Computed values

- Ni2Si (space group Pnma, orthorhombic), element: Ni: r2SCAN, with a core hole mean Ni 2p3/2 core-level binding energy from core-hole calculations 852.94 eV, site-to-site spread in Ni 2p3/2 binding energy (max − min) 0.22 eV